Calculated properties

formula	space group	method	formation energy [eV/atom]
MnAl$_{3}$N$_{4}$	Cm	r²SCAN	-1.25
Mg$_{3}$TiSe$_{5}$	C2/m	r2SCAN+rVV10	-1.36
Sm5Ni3C	P21/m	r²SCAN	-0.27
NbCrC$_{2}$	R$\bar{3}$m	PBEsol	-0.21
CuZrSbO$_{5}$	Cc	r2SCAN+rVV10	-2.12
AuGaSiO$_{5}$	C2/m	r²SCAN	-1.77
NiC	P-3m1	r2SCAN+rVV10	0.03
Y$_{2}$ZnNiSe$_{5}$	P$\bar{4}$m2	r2SCAN+rVV10	-1.42